First-principles data

Compound; Symmetry; System; Theory; Remark; Result
wurtzite Al0.67Sc0.33N doped with Zn on 18.8% of cation sites and charge-compensated by vacancies on 6.25% of the N sites; -; stress-free, one quasi-random Al23Sc16Zn9N45 cell; r2SCAN+rVV10; -; c-axis longitudinal acoustic velocity with piezoelectric stiffening 7.40 km/s
non-crystalline In–Ga–Zn oxide with [In]:[Ga]:[Zn] = 1:2:1; -; "Ga atom (bonded to 4 O; 3.14 Å from the defect) at an O vacancy holding one H (charge -1; as H on metal; the missing O was bonded to 1 In, 2 Ga and 1 Zn; nearest metals Zn at 1.8 Å, In at 2.2 Å, Ga at 2.4 Å, Ga at 3.1 Å and Zn at 3.4 Å)"; HSE06 on r2SCAN geometries; "such values missed their lab check; a learned potential made the glass; it may ionize in a larger cell; metals trap two of the electrons, and in HSE06 such forms are almost never as stable as charge +1; the sign means little, as η is near 1"; ⁷¹Ga quadrupolar coupling constant C_Q 15.0 MHz
aqueous species TiOF4²⁻; -; distorted square pyramidal, singlet; B3LYP-D4/C-PCM with no outer waters; -; "ZPE correction 26.4 kJ mol⁻¹; co-ordination number of the titanium centre 5"
CoSi; P213; free-standing 1.1 nm thick (100) film, 20 atomic layers, both faces Co/Si-terminated and cut 0.87 Å above the next Co/Si layer, with 5.2 H atoms/nm² adsorbed in an ordered layer on the top face; RPBE on rescaled r2SCAN geometries; functionals differ widely on its moments; density of states at the Fermi energy per conductor atom 0.681 states/(eV atom)
amorphous In-Ga-Zn oxide (In:Ga:Zn = 1:3:6); -; "O atom (bonded to 4 Zn; to 1 Ga and 3 Zn without the defect; 2.65 Å from the defect) at an O vacancy (charge +2; the missing O was bonded to 1 Ga and 3 Zn; nearest metals Zn at 2.0 Å, Zn at 2.5 Å, Zn at 2.7 Å, Ga at 2.8 Å and Ga at 3.1 Å)"; LAK on r2SCAN geometries; "such values missed their lab check; a learned potential made the glass; includes a lasting rearrangement of the glass"; electric quadrupole coupling constant C_Q of the O-17 nucleus -2.59 MHz
H-elimination step cyclo[CCH(O)CH2CH2CCHCHCH]* → cyclo[C(O)CCHCHCHCCH2CH2]* + H* on an Rh(211) slab; -; -; optB88-vdW//rev-vdW-DF2; the same calculation in rev-vdW-DF2 missed its lab check; intrinsic activation energy of the surface step, from the adsorbed reactant 0.66 eV
polar orthorhombic (Pca21) Hf0.5Zr0.5O2 with Ce on 25% of the cation sites; -; stress-free, one quasi-random Hf12Zr12Ce8O64 cell, single domain, axis 1 the long one and 3 along the polarization as counted from fluorite; DFT (PBEsol); not checked against measurements; "stiffness coefficient C44 70 GPa; stiffness coefficient C55 65 GPa; stiffness coefficient C66 92 GPa"
Al0.67Sc0.33N:Ge with compensating cation vacancies, layered hexagonal with the layers fixed flat, cation-site fractions 12.5% Ge and 4.17% vacant; -; stress-free, one quasi-random Al24Sc16Ge6N48 cell; r2SCAN meta-GGA; not checked against measurements; "a-axis lattice parameter 3.443 angstrom; c 4.321 angstrom"
MoSi2; -; (3 1 0) surface, C11b structure, unreconstructed, vicinal to (110); LDA on rescaled PBEsol geometries; not checked against measurements; γ_surf 2.86 J/m²
Pca2_1 HfO2:Sn with 6.25% Sn on the cation sublattice and 1.56% uncompensated O vacancies on the O sublattice; -; stress-free, one quasi-random Hf30Sn2O63 cell, uniform polarization reversal through the tetragonal structure; DFT-LDA; "not checked against measurements; the tetragonal structure is distorted"; "ΔE_sw (switching barrier) 69.6 meV per formula unit; total energy change on polarization reversal with the dopant configuration frozen 29.4 meV per formula unit; half the switched polarization along c 51.9 μC cm⁻²"
the gas-phase dissociation TaH → Ta + H; -; -; r2SCAN-D4//ωB97X-D3(BJ); "not checked against measurements; a ground state's spin is unsure; an atom's spin-orbit lowering may be too small"; dissociation energy at 0 K 2.62 eV
Si dangling bond with mixed back-bonding (two C, one N) near nitrided-SiO2-covered 4H-SiC(11-20); -; 0.6 Å into the 4H-SiC from interface 2, total charge 0, reaction: Si-H + H′2 → Si-H′ + HH′; HISS; "one path at one site in one model; the same calculation in HSE06 missed its lab check"; "E(initial) w.r.t. isolated passivated site (q = 0) + gas-phase H2 0.64 eV; energy at the top of the reaction barrier, taking the isolated uncharged passivated site plus H2 in vacuum as zero 2.95 eV; energy of the reaction end point, taking the isolated charge-neutral passivated site plus H2(g) as zero 0.15 eV"
Si(111) covered by 1 ML H (one per top Si atom); -; etch step (*Si)GeCl3 + Cl(g) → *Si• + GeCl4(g) (Cl• breaking the last Ge-Si back bond, from the Ge side), 1.15 nm² cell; r2SCAN+rVV10; the saddle covers only a later part of the step; "germanium-chlorine distance in the transition-state geometry, for the bond that forms 2.17 angstrom; germanium-silicon distance in the transition-state geometry, for the bond that breaks 2.79 angstrom; lower bound for the TS imaginary mode (magnitude) 248 cm-1"
AlCl3/Ru(0001), clean surface; -; coverage 0.99 per nm², intact; r2SCAN+rVV10; at best metastable, as a reacted form is lower in r2SCAN+rVV10; "Bader charge on the adsorbate (net, positive for electron loss) 0.07 e; change in work function on adsorption (ΔΦ) 0.50 eV"
wurtzite AlN; P63mc; C on Al's site, charge -2, spin 1/2, about Cs symmetry, nucleus: Al with 4 N at 1.89 to 1.98 Å and 1 C at 2.13 Å, 2.13 Å from the atom with the most spin, mean of 2 alike; PBEsol on HSE06 geometries; this charge is never the stable one; "aluminum-27 nuclear quadrupole coupling eQV_zz/h -2.48 MHz; spin density integrated over the atom's Voronoi cell 0.015 electrons"
bulk MgF2; P42/mnm; etch reaction MgF2(s) + CO(g) → MgF2(CO)(g); HSE06-D3(BJ)//r2SCAN+rVV10; only r2SCAN+rVV10 has a lab check's verdict; overall reaction energy per removed atom 3.78 eV